DFT results

With LAK + Landauer transport, we obtain for the Σ5 (001) twist grain boundary in rock-salt TaC (remark: the same calculation in r2SCAN missed its lab check on pure metals' clean boundaries) an areal resistance of 2.27 fΩ m², a mean electron reflectivity of 68.2 % and a Landauer conductance per unit area of 0.3007 ×10¹⁵ S/m².

Calculations on Sn at the Σ17 (530)/[001] STGB of body-centered cubic Mo (substituting on the most compressed Mo site, one solute atom per 0.87 nm²) with DFT-r2SCAN (remark: this method missed its lab check) yield a dopant or impurity segregation energy, bulk Mo substitutional site as zero (negative if trapped) of -0.04 eV.